orthorhombic Rh$_5$TaTi$_6$ [No. 71] by r2SCAN -> magnetic moment 0.00 μ_B/atom
(100)-oriented monoclinic Zn$_2$Hg$_2$TeS$_3$ surface [No. 5] by r2SCAN+rVV10 -> surface energy σ 0.46 J m⁻²
monoclinic Sn$_2$Tl$_2$S$_5$ [No. 15] by a photodiode's simulation (drift-diffusion, with HSE06's gap and AMSET on r2SCAN's bands) -> photodiode 3 dB bandwidth 0.69 GHz, product of 3 dB bandwidth and QE 0.69 GHz, saturation current density J$_{sat}$ 78.5 A/cm², quantum efficiency η at λ = 355 nm 100 %
orthorhombic ordered MgTe$_{0.75}$Se$_{0.25}$ [No. 31] by r2SCAN -> shear elastic modulus 14 GPa, Young's modulus 38 GPa
hexagonal In$_3$CoZr$_5$ [No. 193] by r2SCAN -> cell volume per atom 21.4 Å³ per atom
LuWO4 [P2/c] by HSE06, on the structure from r2SCAN+U+rVV10, of the electrons alone, at long wavelengths -> Δn 0.090, index of refraction 2.149
(02$\bar{2}$1)-oriented rhombohedral In$_2$Cd$_3$Se$_6$ surface [No. 146] by r2SCAN+rVV10 -> surface energy σ 0.54 J m⁻²
cubic ScLa$_3$O$_6$ [No. 206] by r2SCAN -> incompressibility 124 GPa
tetragonal SnTe4Tl2Zn [No. 121] by r2SCAN -> cell volume per atom 32.8 Å³ per atom
tetragonal ZrMgN$_2$ [No. 141] by evGW0 from r2SCAN -> minimum direct band gap (evGW0) 1.73 eV
CaNiIn4 [Cmcm], compare: mixture by RPBE against the same mixture relaxed again -> RPBE energy relative to the mixture of competing phases -7 meV per atom
hexagonal Pd$_5$La [No. 191] by linear response in PBEsol -> EPC constant λ 0.58
(100)-oriented cubic Zn$_3$Mo surface [No. 221] by r2SCAN -> surface energy σ 2.17 J m⁻²
tetragonal CaAs$_2$ [No. 98] by r2SCAN -> E$_{form}$ -0.68 eV per atom
cubic Cr$_4$Cu$_3$YO$_{12}$ [No. 204] by r2SCAN+U, Reuss's bound at 300 K -> bulk modulus at room temperature (Reuss average, r2SCAN+U) 221.3 GPa
Zn2SiO4 [R-3], gap: own, wavelength: 589, thickness: 500 by r2SCAN with independent particles and r2SCAN's gap, at 589 nm -> real part of the refractive index at 589 nm (provided the direct gap exceeds the photon energy) 1.76, birefringence at 589 nm (if below the direct band gap) 0.022